Simulation summary

Compound & Case & Functional & Remark & log10 of the equilibrium fractional coverage by the intact molecule at 250 °C, ignoring reactions \\
\hline
non-crystalline SiO2 with 4.1 surface OH groups per square nanometer & triethylaluminium adsorbed, supercell area 1.45 nm², p_gas = 10 Pa & transition-state theory on rev-vdW-DF2//r2SCAN+rVV10 & not checked against measurements; one patch of a glass that a learned potential made; the slab has a lower form & -6.4 \\
NH2/NH-terminated a-Si3N4 (4.3 and 4.3 groups/nm², respectively) following N–H* + MoOF4(g) → N–MoOF3* + HF(g) & H2 adsorbed, supercell area 1.16 nm², p_gas = 10 Pa & transition-state theory on r2SCAN+rVV10 & not checked against measurements; one patch of a glass that a learned potential made; the slab has a lower form & -7.9 \\
clean W(110) surface & tetrakis(dimethylamido)hafnium adsorbed on a full inhibitor layer of 3-hexyne (bound by hexyne → C6H9* + ½ H2; 3.4 per nm²), less one molecule per cell,, supercell area 1.48 nm², p_gas = 10 Pa & transition-state theory on rev-vdW-DF2//r2SCAN+rVV10 & not checked against measurements; with estimated vibrations & -9.1 \\